DFT results

| compound | symmetry | theory | G_VRH [GPa] | Hill-averaged Young's modulus [GPa] | second-order elastic constant C11 [GPa] | second-order elastic constant C12 [GPa] | second-order elastic constant C13 [GPa] |
|---|---|---|---|---|---|---|---|
| RbZnBiF6 | #149 | PBEsol | 9.37 | 25.17 | 55.16 | 38.05 | 16.92 |